Calculated properties

According to r²SCAN, Sr₄PdPt₃ (Pmm2) has a wavelength of the dip in reflectivity of 580 nm and a minimum reflectance of the dip of 40 %. At the r²SCAN level, ordered Ba₁.₅Sr₀.₅Si (Pmc2₁) shows an electron mass parallel to the c-axis of 0.52 m_0, an electron effective mass along the a axis of 0.55 m_0 and an electron effective mass along [010] of 0.87 m_0. According to r²SCAN, Sr₂(Se₂O₅)(SeO₃) (P-1) has a second-order elastic constant C11 of 68.1 GPa, a second-order elastic constant C12 of 17.4 GPa, a second-order elastic constant C13 of 29.2 GPa, a second-order elastic constant C22 of 37.0 GPa, a second-order elastic constant C23 of 19.0 GPa and a second-order elastic constant C33 of 70.0 GPa. At the r²SCAN level, WPd₅Ag₂ (I4/mmm) shows an energy width ΔE of the hyperbolic window of 0.00 eV and a mean imaginary dielectric constant ε₂ due to interband transitions at wavelengths of 800 to 2500 nm of 39. According to r²SCAN, FePt₂Cu (P4/mmm) has a second-order elastic constant C11 of 310 GPa, a second-order elastic constant C12 of 169 GPa, a second-order elastic constant C13 of 187 GPa, a second-order elastic constant C33 of 280 GPa, a second-order elastic constant C44 of 115 GPa and a second-order elastic constant C66 of 115 GPa. At the r²SCAN level, La₂PtZn₄Ga₃ (P-4m2) shows a real part of the relative permittivity at 633 nm of -3.3 and an imaginary part of the dielectric function at 633 nm of 22. According to r2SCAN+U, LiY₂FeO₆ (R-3) has a magnetization M of 0.0 μB per atom. According to r²SCAN, CeNi₅ (P6/mmm) has a ratio of absorption cross-section to particle volume for a small sphere suspended in water at wavelengths of 400 to 700 nm of 13 μm²/μm³ and a ratio of absorption cross-section to particle volume for a small sphere suspended in water at wavelengths of 700 to 1350 nm of 3.2 μm²/μm³. At the r2SCAN+U level, Sr₃YFeO₆ (R-3c) shows an E_above_hull of 27 meV/atom and a crystallographic density Dx of 5.30 g/cm³. At the r²SCAN level, Na2MgCrH6 (P4/mmm) shows a distance between the nearest chromium and hydrogen atoms of 1.77 Å, a distance between the nearest magnesium and hydrogen atoms of 1.89 Å and a distance between the nearest sodium and hydrogen atoms of 2.58 Å. According to r²SCAN, SrZnSn (P6₃/mmc) has a ratio of absorption cross-section to particle volume for a small sphere suspended in water at wavelengths of 400 to 700 nm of 16 μm²/μm³ and a ratio of absorption cross-section to particle volume for a small sphere suspended in water at wavelengths of 700 to 1350 nm of 2.8 μm²/μm³. At the r2SCAN+U+rVV10 level, Fr₂MoI₆ (Fm-3m) shows a heat of formation of -1.0 eV per atom. At the r2SCAN+U level, perovskite dysprosium cobaltate shows a me* (DOS) of 3.0 m_0, an effective density of states for electrons at T = 300 K of 1.3e+20 per cm³, an energy of the next conduction band above the lowest one of 0.00 eV, a mh* of 6.2 m_0, a mdh* of 21 m_0 and an effective DOS Nv (T = 300 K) of 2.3e+21 per cm³. At the r²SCAN level, Ra2AcRuO6 (R-3) shows a me* (DOS) of 1.5 m_0, an effective density of states for electrons at T = 300 K of 4.7e+19 per cm³, an energy difference from the first conduction band to the next with the same spin of 0.39 eV, a mh* of 3.6 m_0, a mdh* of 4.3 m_0 and an effective DOS Nv (T = 300 K) of 2.2e+20 per cm³. According to r²SCAN, Sc₄NiRh₂ (R-3m) has an unscreened Drude ħω_p of 4.09 eV, a lowest-energy plasmon of 11.08 eV, a −ε1/ε2 at 633 nm of 0.39, a solar absorptance of an opaque sample of 45 %, a daylight transmission at 10 nm thickness of 39 % and an energy width ΔE of the hyperbolic window of 0.00 eV. According to r²SCAN, Hf₅Co₂Pt (I4/mcm) has an average Bader charge of Hf of 1.29 e, an average Bader charge of Co of -1.82 e and an average Bader charge of Pt of -2.82 e. At the r²SCAN level, Mn₃Zn₅ (Cmmm) shows a Mn-3d N(EF) per eV per Mn atom of 0.61 and a Zn-3d N(EF) per eV per Zn atom of 0.009. According to r2SCAN+U, KNaPuCl₆ (P-31c) has an occupation n_3p per K atom of 6.0, a potassium 3p band centre (filled states only, valence band top at zero) of -11.27 eV, an occupation n_6d per Pu atom of 2.2, an occupation n_5f per Pu atom of 4.8, a plutonium 5f band centre (filled states only, valence band top at zero) of -1.46 eV and an occupation n_3p per Cl atom of 5.4. At the r²SCAN level, LaRhGeO (P4/nmm) shows a volume of 19 Å^3/atom. At the r²SCAN level, the 119Sn Mössbauer spectrum of Y2MgRh4Sn3 (P-4m2) shows an average isomer shift relative to CaSnO₃ or SnO₂ of 1.60 mm/s. According to r²SCAN, AgCrSnSe2S2 (Imm2) has a volume of 22 Å^3/atom. According to r²SCAN, LaIrZn₂ (Cmcm) has a ratio of absorption cross-section to particle volume for a small sphere suspended in water at wavelengths of 400 to 700 nm of 15 μm²/μm³ and a ratio of absorption cross-section to particle volume for a small sphere suspended in water at wavelengths of 700 to 1350 nm of 5.4 μm²/μm³. According to r²SCAN, K₃Li₂CuF₈ (P-3m1) has an E(VB) − E(VB−1) in the spin channel of the valence-band maximum of 0.00 eV. At the r2SCAN+U level, Rb₃Co(NO₃)Cl₄ (Pnma) shows a TN of 0.93 K, a mean-field ordering temperature of 1.3 K, a Weiss temperature θW of -0.91 K, a magnon bandwidth of 0.26 meV, a highest magnon speed of 0.15 km/s and a slowest spin-wave velocity vsw of 0.08 km/s.